DFT results

With HSE06, we obtain for K2OsO4 (P-62m) a calculated min. direct gap of 2.55 eV and a ρ_calc of 4.82 g/cm3. With HSE06, we obtain for LaYAl2O6 (Imm2) a calculated band gap Eg of 5.76 eV.